First-principles data

crystal, symmetry, system, method, remark, E_vac − E_CBM [eV]
In2GaAlTe4, I-42m, "(100) surface, 8.3 Å film", N12, -, 4.5
Cl6CsInV(11-20) surface, P312, 6.5 Å thick, HSE06, not the ground state, 3.5
LuO4Y, -, "thin (010)-oriented layer, thickness ≈ 7 Å, indices referred to the ordered cell, La substituted for the outermost Lu", PBEsol, -, 1.2
H2Cd2O3, -, sheet, HISS, -, 1.8
CdMgS3Zn(10-10) surface, P6_3mc, 3.4 Å thick, r2SCAN, -, 3.4
HgNa2Se4Sn(100) surface, I-4, 13.5 Å thick, r2SCAN, -, 4.1
CdPb2Te3(11-20) surface, P-3m1, 11.1 Å thick, optB88-vdW, -, 4.1
GeLi2PbS3Se(010) surface, Cm, 9.2 Å thick, r2SCAN, -, 2.9